Calculated properties

At the GGA-PBEsol level, CuPtO3 (R-3) shows a near-Fermi-level density of states (DOS, window half-width ≈ 0.2 eV) of 0.778 states/eV per atom. According to PET-OMAD-S (machine-learned potential), W2NbIr (Ama2) has a formation energy per atom of -0.2 eV/atom. At the SevenNet-0 (machine-learned potential) level, CuGaSi2O6 (R32) shows an elastic modulus C$_{44}$ of 78.81 GPa, a Poisson's ratio ν$_{H}$ in the Hill approximation of 0.406, a longitudinal wave speed c$_{L}$ in a polycrystal of 7.120 km/s, a speed of sound (shear waves, polycrystal) of 2.830 km/s and a θ$_{D}$ from the mean sound velocity of 462.4 K. At the HSE06 hybrid DFT level, KLi2F3 (I4/mmm) shows a lattice parameter along the a axis of 3.784 Å, a c-axis lattice parameter of 9.777 Å, a density ρ of 2.610 g/cm³ and an average distance from each atom to its closest neighbor of 2.044 Å. According to GGA-PBEsol, Ag2POF5 (Imm2) (remark: doubtful) has a volume per atom of 16 Å³ per atom. According to PET-OMat-S (machine-learned potential), D03 Fe$_{3}$Ga (Fm-3m) (at 6 GPa) (remark: without LO-TO splitting) has a highest phonon wavenumber at q = 0 (without LO–TO splitting) of 296 cm⁻¹. According to r2SCAN meta-GGA, InGa$_{4}$P$_{2}$Sb$_{3}$ (I-4m2) has a bulk elastic modulus of 61 GPa. At the HSE06 hybrid DFT level, In$_{2}$AlP$_{2}$As (P3m1) (-4.5% (0001) biaxial strain, out-of-plane dimension fixed) shows a calculated direct band gap of 2.149 eV.